Simulation summary

With PBEsol, we obtain for Mg2Cd4S3Se3 (space group P3m1) an elastic stiffness c13 of 39.89 GPa, an elastic stiffness c33 of 83.27 GPa, an elastic stiffness c44 of 13.84 GPa, a ν<sub>H</sub> of 0.367, a polycrystalline longitudinal sound velocity of 4.107 km s⁻¹ and a transverse sound velocity v<sub>t</sub> of the polycrystalline aggregate of 1.880 km s⁻¹.